DFT results

At the transition-state theory on optB88-vdW//r2SCAN+rVV10 level, the reaction O-H* + Ru(tmm)(CO)3 → O-Ru(CO)3(tmm·H)* (Ru(tmm)(CO)3 = tricarbonyl(trimethylenemethane)ruthenium) at a full inhibitor layer of (dimethylamino)dimethyl(octyl)silane (bound by SiMe2(nOct)(NMe2) + H* → SiC10H23* + C2H7N; 2.8 per nm²) on a-SiO2 with an OH site density of 4.1 sites/nm² (in-plane cell area 1.45 nm², pressure of the gas 10 Pa) (remark: not checked against measurements; from a constrained structure, not a true saddle; one patch of a glass that a learned potential made; the slab has a lower form; with estimated vibrations) shows an Arrhenius parameter Ea for the rate constant from the adsorbed state at 250 °C of 4.23 eV, a log k (base 10, k in s⁻¹) for the surface reaction from the adsorbed state at 250 °C of -28.9 and a log10 of the reactive sticking coefficient at 250 °C of -37.4. According to transition-state theory on r2SCAN+rVV10, the reaction MoF6 → MoF4* + F* + F* at a full inhibitor layer of pyridine (bound by pyridine → C5H4N* + ½ H2; 4.6 per nm²), less one molecule per cell, on pristine Mo(110) (in-plane cell area 1.54 nm², pressure of the gas 10 Pa) (remark: not checked against measurements; an unconfirmed saddle; the inhibitors move aside, over an unknown barrier; the product can fall back, so it assumes a further step that takes 1 s; with estimated vibrations) has a log₁₀ of the net reaction rate per surface site (s⁻¹) at 250 °C, side reactions ignored of 4.2, a log₁₀ of the net reaction rate per surface site (s⁻¹) at 400 °C, side reactions ignored of 3.9 and a log₁₀ of the net reaction rate per surface site (s⁻¹) at 550 °C, side reactions ignored of 3.4. At the transition-state theory on optB88-vdW//r2SCAN+rVV10 level, the reaction O-H* + Ru(C6H6)(chd) → O-Ru(C6H6)(chd·H)* (Ru(C6H6)(chd) = (benzene)(1,3-cyclohexadiene)ruthenium) on O-covered TiN(111) (1 ML O in the sites the next N layer would occupy), 1/3 of the O carrying H (in-plane cell area 0.93 nm², pressure of the gas 10 Pa) (remark: r2SCAN+rVV10 missed its lab check on sticking probabilities; a lower path may exist; the saddle may be that of another motion) shows an Arrhenius parameter Ea for the rate constant from the adsorbed state at 250 °C of 1.41 eV, a log k (base 10, k in s⁻¹) for the surface reaction from the adsorbed state at 250 °C of -0.2, a log10 kr (reverse reaction, kr in s⁻¹) at 250 °C of 3.8 and a log10 of the forward rate per site in s⁻¹ at 250 °C, ignoring the reverse reaction of -4.7. At the transition-state theory on r2SCAN+rVV10 level, the reaction Hf(NMe2)4 → C8H23HfN4* + H* (by C-H scission, on the surface's metal atoms; Hf(NMe2)4 = tetrakis(dimethylamido)hafnium) at a full inhibitor layer of butanethiol (bound by BuSH → C4H9S* + ½ H2; 5.3 per nm²) on W(110), with half a layer of O in threefold hollows (2×1) (1.70 nm² cell, gas at 10 Pa) (remark: not checked against measurements; from a constrained structure, not a true saddle; the final products' energy is unknown; with estimated vibrations) shows a log₁₀ of the net reaction rate per surface site (s⁻¹) at 150 °C, side reactions ignored of -46.1, a log₁₀ of the net reaction rate per surface site (s⁻¹) at 250 °C, side reactions ignored of -38.7 and a log₁₀ of the net reaction rate per surface site (s⁻¹) at 350 °C, side reactions ignored of -33.6.